Calculated properties

gaseous SnMe3(O2CH) (name: (formato)trimethyltin) was studied in binary-encounter-Bethe (BEB) theory on G0W0 levels//ωB97X-D3(BJ) (remark: not checked against measurements), where its electron-impact ionization rate coefficient (Maxwellian electrons, kT = 2 eV) equals 3.3e-16 m³/s, its electron-impact ionization rate coefficient (Maxwellian electrons, kT = 3 eV) equals 3e-15 m³/s, its electron-impact ionization rate coefficient (Maxwellian electrons, kT = 5 eV) equals 2.2e-14 m³/s and its electron-impact ionization rate coefficient (Maxwellian electrons, kT = 10 eV) equals 1.2e-13 m³/s.